MnSO4 in Pc by GGA-PBE -> ρ_calc 2.33 g/cm³, energy relative to the most stable decomposition products 6 meV atom⁻¹, cohesive energy 4.64 eV atom⁻¹; vs experiment: MnSO4 (α, Cmcm): density = 3.47 g/cm³ (X-ray density, from lattice constants)
monoclinic Na2ScInBr6 in C2/m, No. 12 by r²SCAN+rVV10 -> ρ_calc 3.49 g/cm³, energy relative to the most stable decomposition products 64 meV atom⁻¹, cohesive energy 3.39 eV atom⁻¹
orthorhombic TaReCo2B2 in Pmn21, No. 31, non-spin-polarized by r²SCAN -> ρ_calc 13.75 g/cm³, cohesive energy 6.69 eV atom⁻¹, Fermi-level density of states 0.288 per eV per atom
hexagonal NbTcB in P-62m, No. 189 by r²SCAN -> ρ_calc 8.99 g/cm³, energy relative to the most stable decomposition products 19 meV atom⁻¹, cohesive energy 6.91 eV atom⁻¹, Fermi-level density of states 0.53 per eV per atom
orthorhombic PbLuO2F in Pnma, No. 62 by r²SCAN+rVV10 -> ρ_calc 9.06 g/cm³, cohesive energy 5.84 eV atom⁻¹
hexagonal ScBe2 in P6/mmm, No. 191 by GGA-PBE -> ρ_calc 2.53 g/cm³, energy relative to the most stable decomposition products 110 meV atom⁻¹, cohesive energy 3.90 eV atom⁻¹, Fermi-level density of states 0.55 per eV per atom
SrZnNF in P4/nmm by r²SCAN+rVV10 -> ρ_calc 5.52 g/cm³, energy relative to the most stable decomposition products 112 meV atom⁻¹, cohesive energy 4.13 eV atom⁻¹
trigonal Pb6Nb2S11 in P-3, No. 147 by r²SCAN -> ρ_calc 4.98 g/cm³, energy relative to the most stable decomposition products 100 meV atom⁻¹, cohesive energy 3.99 eV atom⁻¹
Li4GeO4 in Cmcm by GGA-PBE -> ρ_calc 3.07 g/cm³, energy relative to the most stable decomposition products -27 meV atom⁻¹, cohesive energy 4.50 eV atom⁻¹
hexagonal TlSn2IrS6 in P63/mcm, No. 193 by r²SCAN -> ρ_calc 4.97 g/cm³, energy relative to the most stable decomposition products -74 meV atom⁻¹, cohesive energy 3.94 eV atom⁻¹
rhombohedral K3Na2Se4I in R3m, No. 160 by r²SCAN+rVV10 -> ρ_calc 3.11 g/cm³, energy relative to the most stable decomposition products 28 meV atom⁻¹, cohesive energy 2.89 eV atom⁻¹
ZrNI in R-3m by r²SCAN+D3 -> ρ_calc 6.10 g/cm³, energy relative to the most stable decomposition products 16 meV atom⁻¹; vs experiment: ZrNI (FeOCl type, Pmmn): density = 5.31 g/cm³ (X-ray density, X-ray powder diffraction)
ZnV2O4 in Fd-3m by r²SCAN -> ρ_calc 5.26 g/cm³, energy relative to the most stable decomposition products -39 meV atom⁻¹, cohesive energy 5.57 eV atom⁻¹; vs experiment: density = 5.16 g/cm³ (spinel, X-ray density)
orthorhombic GdNi3IrB in Cmm2, No. 35 by r²SCAN -> ρ_calc 11.23 g/cm³, energy relative to the most stable decomposition products 32 meV atom⁻¹, cohesive energy 5.70 eV atom⁻¹, Fermi-level density of states 0.54 per eV per atom
Li9Sm3Hg4 in C2 by r²SCAN -> ρ_calc 6.67 g/cm³, Fermi-level density of states 0.463 per eV per atom
Sc2O3 in C2/c by GGA-PBE -> ρ_calc 3.50 g/cm³, energy relative to the most stable decomposition products 124 meV atom⁻¹, cohesive energy 6.94 eV atom⁻¹; vs experiment: Sc2O3 (Ia-3): cohesive energy = 7.07 eV per atom (heats of formation); Sc2O3 (cubic, Ia-3): density = 3.86 g/cm³ (293 K)
CdI2-type TiCl2 by r²SCAN+rVV10 -> ρ_calc 3.03 g/cm³, cohesive energy 4.38 eV atom⁻¹; vs experiment: density = 3.13 g/cm³ (298 K)
rhombohedral KTe4 in R-3, No. 148 by r²SCAN+rVV10 -> ρ_calc 4.62 g/cm³, energy relative to the most stable decomposition products 117 meV atom⁻¹, cohesive energy 2.50 eV atom⁻¹
tetragonal Ba4Sr2Bi2O11 in I4/m, No. 87 by r²SCAN -> ρ_calc 6.49 g/cm³, energy relative to the most stable decomposition products 8 meV atom⁻¹, cohesive energy 4.80 eV atom⁻¹
ZrTaIr2 in P4/mmm by GGA-PBE -> ρ_calc 16.01 g/cm³, cohesive energy 7.92 eV atom⁻¹, Fermi-level density of states 0.85 per eV per atom
tetragonal Ba2LaCuInO7 in I4mm, No. 107 by r²SCAN -> ρ_calc 6.73 g/cm³, energy relative to the most stable decomposition products 53 meV atom⁻¹, cohesive energy 5.12 eV atom⁻¹, Fermi-level density of states 0.19 per eV per atom
monoclinic Li5FeN3 in C2/m, No. 12 by r²SCAN -> ρ_calc 2.72 g/cm³, energy relative to the most stable decomposition products 8 meV atom⁻¹, cohesive energy 3.51 eV atom⁻¹
cubic CeMgF6 in Fm-3m, No. 225 by r²SCAN -> ρ_calc 3.24 g/cm³, energy relative to the most stable decomposition products 40 meV atom⁻¹, cohesive energy 5.26 eV atom⁻¹
monoclinic O2H5I in Cm, No. 8 by r²SCAN+rVV10 -> ρ_calc 2.65 g/cm³, cohesive energy 3.20 eV atom⁻¹